{"compound": "β-BeO", "system": "+2% uniaxial strain along [110]", "measured": "unstrained BeO (beta, tetragonal, P42/mnm): density 2.69 g/cm³; unstrained BeO (β, P42/mnm): a = 4.75, c = 2.74 Å", "method": "HSE06 hybrid DFT", "lattice constant a [angstrom]": 4.636, "unit cell dimension c [angstrom]": 2.668, "ρ_calc [g/cm^3]": 2.898, "nearest-neighbor distance averaged over all atoms [angstrom]": 1.616, "minimum first-shell distance around Be [angstrom]": 1.610, "longest Be bond length in the first coordination shell [angstrom]": 1.675}
{"compound": "K₂CaPbO₄", "space_group": "P2/m", "method": "HSE06 hybrid DFT", "average volume per atom [Å³ per atom]": 15.7}
{"compound": "AlZrSiN", "space_group": "P6₃mc", "method": "HISS", "calculated E_gap [eV]": 0.00}
{"compound": "Sc₂HgIn", "space_group": "Fm-3m", "method": "r2SCAN+SOC", "average DOS within approximately ±0.2 eV of the Fermi level [states/eV per atom]": 0.863, "mean carrier speed at the Fermi energy [10⁵ m/s]": 2.773}